Simulation summary

According to LAK on r2SCAN geometries, an O atom (bonded to 3 In; 3.42 Å from the defect) at interstitial H (charge +1; as a hydroxyl; nearest metals Zn at 2.3 Å, Zn at 2.4 Å, In at 2.6 Å, In at 2.8 Å and In at 2.9 Å) in a-InZnO (In:Zn = 1:3) (remark: such values missed their lab check; a learned potential made the glass) has a C_Q (e²qQ/h) of ¹⁷O of 4.40 MHz.

According to DLPNO-CCSD(T)/CBS//B3LYP-D4 plus ωB97M-V/SMD solvation, the aqueous cleavage of the Si-C bond of SiF3-CH2Cl (a cluster model of a low-k film, as made or after a plasma) by OH⁻ (3 further explicit waters, etchant at 1 mol/L, associative path) (remark: this method missed its lab check) has an activation free energy at 25 °C (largest rise from the reactants or any earlier minimum) of 134.5 kJ/mol and a per-bond log10 TST rate (rate in s⁻¹) for 1 M etchant at T = 25 °C of -10.8.

According to transition-state theory on RPBE//r2SCAN+rVV10, the etch step (*N)3SiF + CF4(g) → (*N)2SiF2 + *N(CF3) (CF4 breaking the Si-N back bond) on amorphous Si3N4 with surface concentrations [F] = 4.3 nm⁻² and [NH] = 4.3 nm⁻² (at the Si that starts bonded to F at 1.58, N at 1.73, N at 1.77 and N at 1.80 Å, whose 1.73 Å bond breaks, 1.16 nm² cell) (remark: r2SCAN+rVV10 missed its lab check on barriers; a lower path may exist; a structure isn't fully relaxed; its edge-sharing tetrahedra may be unusually reactive; one patch of a glass that a learned potential made; one site of one small amorphous model; the surface is metastable, as it has a lower form) has a log10 of the reaction rate per free site in s⁻¹ from the gas phase at 1 Torr and 25 °C of -66.4, a log10 of the reaction rate per free site in s⁻¹ from the gas phase at 1 Torr and 250 °C of -36.9 and a log10 of the reaction rate per free site in s⁻¹ from the gas phase at 1 Torr and 600 °C of -21.0.

At the HSE06 level, Ga on Hf's site next to a vacancy of O in HfZrO4 [Pc] (on the O site with 2 Hf + 1 Zr neighbours at a mean 2.11 Å, net spin 1 μB at charge +2 and 0 μB at charge +1) (remark: the host also self-traps holes; such barriers missed their lab check, and real ones can be far lower) shows a classical barrier for hole capture at charge state +1 (configuration-coordinate diagram) of 0.12 eV.

At the r2SCAN level, N on O's site in amorphous In-Ga oxide (In:Ga = 1:5) (charge 0, with N bonded to Ga at 1.89 Å, Ga at 1.91 Å, Ga at 2.11 Å) (remark: a learned potential made the glass) shows a Bader effective charge of that N of -1.15 e.

According to HSE06 on r2SCAN geometries, Ga-site Cu at the 30° P-core Shockley partial in GaP (gallium phosphide) [F-43m] (Burgers vector 1/6⟨112⟩, line along ⟨110⟩, glide plane (111), core structure: glide set, with its core atoms paired along the line, one defect per 15.4 Å of line) (remark: the same calculation in r2SCAN missed its lab check in Si; includes the potential of a charged line, which depends on the cell) has a dislocation binding energy for a Fermi level 0.36 eV above the valence band maximum, positive if attractive of 0.98 eV and a dislocation binding energy for a Fermi level 1.34 eV above the valence band maximum, positive if attractive of 0.76 eV.

According to BEEF-vdW on rev-vdW-DF2 geometries, an ordered monolayer of the alcohol C8H18O (R-OH → RO* + ½ H2, R = octyl) on unmodified iridium (111) (4.49 molecules per nm², 2 per cell) (remark: not checked against measurements; a thicker slab probably binds a little more strongly) has a ΔE_rxn per molecule (vs uncoated surface + gas, negative if favourable) of -0.19 eV.

According to B2GP-PLYP-D3(BJ)//ωB97X-D3(BJ), the gas-phase ion-pair formation e⁻ + Ti(NMe2)2 → Ti(NMe2)⁻ + NMe2⁺ (rearranged) + e⁻ (remark: not checked against measurements) has a 0 K thermochemical limit for the reaction of 8.67 eV.